Calculated properties

Crystal & System & Functional & Remark & Core-level Rh 3d5/2 binding energy (from the Fermi level, calibrated to one measured line) [eV] & Core-level Rh 3d5/2 binding-energy shift (relative to the substrate's own line) [eV] & Initial-state part of the Rh 3d5/2 shift (relative to the substrate's own line) [eV] & Final-state (screening) part of the Rh 3d5/2 shift (relative to the substrate's own line) [eV] \\
\hline
bare Rh(111) & surface Rh atom (bonded to H and 9 Rh, and to Si of the adsorbate; 0.1 Å above the adsorbate-free surface's top heavy atom; one of 2 alike) beside reacted SiH2(NMe2)2 (split into C4H12N2Si (on Rh) and 2 × H (on Rh)), coverage 1.01 per nm² & r2SCAN ΔSCF on r2SCAN+rVV10 geometries & its lab check passed, but had no case like this; other products may be lower & 307.07 & -0.15 & -0.44 & 0.29 \\